DFT results

Task: estimate the DFT-PBE result for TaZrHfO6 (P3m1, No. 156).
Answer: cell length a 3.575 angstrom, c 8.821 angstrom, density 9.298 g/cm3 and average nearest-neighbor distance ⟨dNN⟩ 2.177 angstrom